Computed values

Ni2W2S3Se5 (P3m1), on the lattice of Sn2W2S3Se5; rev-vdW-DF2; density of states within about 0.4 eV of the Fermi level 0.531 states/eV per atom